First-principles data

compound & space group & case & functional & remark & result \\
\hline
TiCu3 & Pmmn & - & DFT-LDA & - & density of states within about 0.4 eV of the Fermi level 0.595 states/eV per atom \\
hexagonal LaNi$_{6}$Si$_{4}$ & P$\bar{6}$m2, No. 187 & - & HSE06 hybrid DFT & - & density of states within about 0.4 eV of the Fermi level 0.425 states/eV per atom \\
monoclinic YScMn$_2$CSi$_2$ & Cm, monoclinic & Ni atom occupying a Mn lattice site (NiMn) (site 1 of 2), 1/8 substitution & HSEsol & - & density of states within about 0.4 eV of the Fermi level 0.406 states/eV per atom; spin polarisation near the Fermi level 14.12 %; net spin moment of the cell 16.49 μB; largest spin moment on one atom 2.751 μB \\
rhombohedral Ba$_{5}$La$_{3}$S$_{8}$ & R$\bar{3}$m, No. 166 & - & SG4 & - & density of states within about 0.4 eV of the Fermi level 0.353 states/eV per atom \\
rhombohedral As$_{2}$CdSn$_{2}$ & R$\bar{3}$m, No. 166 & $\mathrm{Mg_{Cd}}$ center, 14.3% Mg-doped & DFT-LDA & - & density of states within about 0.4 eV of the Fermi level 0.297 states/eV per atom \\
orthorhombic MoSe$_{4}$V & Pmma, No. 51 & $\mathrm{Cl_{Se}}$ center (next to 1 Mo and 2 V), 1 in every 16 substituted & r2SCAN meta-GGA & - & density of states within about 0.4 eV of the Fermi level 0.311 states/eV per atom; spin polarisation near the Fermi level -29.80 %; net spin moment of the cell 2.551 μB; largest spin moment on one atom 0.853 μB \\
trigonal Hf$_{2}$S$_{10}$TaZr$_{2}$ & P$\bar{3}$m1, No. 164 & - & HSE12 & - & density of states within about 0.4 eV of the Fermi level 0.157 states/eV per atom \\
hexagonal Sb$_{3}$Zr$_{5}$ & P6$_{3}$/mcm, No. 193 & - & DFT-LDA & - & density of states within about 0.4 eV of the Fermi level 0.872 states/eV per atom \\
orthorhombic Nb$_{2}$PZr & Cmcm, No. 63 & - & HSE06 hybrid DFT & - & density of states within about 0.4 eV of the Fermi level 0.344 states/eV per atom \\
cubic Ga$_{12}$Mg & Im$\bar{3}$, No. 204 & neutral $\mathrm{V_{Mg}}$ center, 52 atoms per supercell & DFT (PBEsol) & - & density of states within about 0.4 eV of the Fermi level 0.382 states/eV per atom \\
tetragonal BGa$_{2}$Ru$_{2}$Y & P4/mmm, No. 123 & - & WC & - & density of states within about 0.4 eV of the Fermi level 0.372 states/eV per atom \\
hexagonal Al$_{3}$La$_{6}$Ni$_{4}$RuSn & P$\bar{6}$m2, No. 187 & neutral $\mathrm{Ru_{Ni}}$ center (12-fold site), 30 atoms per supercell & DFT (PBEsol) & doubtful: the average over energy may be far from the value at the Fermi level itself, and can even change the other way & density of states within about 0.4 eV of the Fermi level 0.899 states/eV per atom \\
trigonal C$_{3}$Nb$_{5}$W & P3m1, No. 156 & $\mathrm{Zr_{W}}$ center, 1 in every 4 substituted & vdW-DF & - & density of states within about 0.4 eV of the Fermi level 0.489 states/eV per atom \\
tetragonal Ni$_{2}$Pu$_{2}$Sn & P4/mbm, No. 127 & $\mathrm{Co_{Ni}}$ center, 25% Co-doped & DFT (PBEsol) & not the ground state; doubtful & density of states within about 0.4 eV of the Fermi level 2.604 states/eV per atom; spin polarisation near the Fermi level 78.34 %; net spin moment of the cell 19.57 μB; largest spin moment on one atom 4.617 μB \\
CoPt4Ni3Si4 & Pm & - & r2SCAN+SOC & - & density of states within about 0.4 eV of the Fermi level 0.297 states/eV per atom \\
TiCr2 & Fd-3m & Ta substituting for Cr, 1 in 16 & MS-B86bl & - & density of states within about 0.4 eV of the Fermi level 0.706 states/eV per atom \\